Simulation summary

With r2SCAN meta-GGA, we obtain for C in Si(001) under +3% strain exposed to Bi at Δμ_Bi = −0.2 eV a surface energy per unit area of 0.626 J/m², a chemical potential Δμ at clearing of -1.06 eV, an absolute chemical potential offset from the nearest phase boundary of 0.67 eV and an E_seg of -0.141 eV.